CdIn$_{2}$PbO$_{6}$ (#146) | DFT (r2SCAN) (remark: without LO-TO splitting) | highest Γ-point phonon frequency: 596 cm⁻¹
In2C3N6 (C2/m), +3% uniaxial strain along [100] | hybrid DFT (HSE06) | calculated energy gap: 2.16 eV
ordered Mg$_{0.5}$Cd$_{0.5}$O (#166) | SCAN (remark: doubtful: it includes the strain energy of another functional's geometry) | ΔH$_{f}$: -2.10 eV atom⁻¹
Cd$_{2}$Zn$_{3}$SSe$_{4}$ (#8) | hybrid DFT (HSE06) | D$_{calc}$: 5.182 g/cc | average nearest-neighbor distance ⟨d$_{NN}$⟩: 2.462 Å | unit-cell parameter a: 21.31 Å | cell length b: 4.106 Å | unit cell dimension c: 5.853 Å | angle β between the conventional lattice vectors a and c: 105.9 °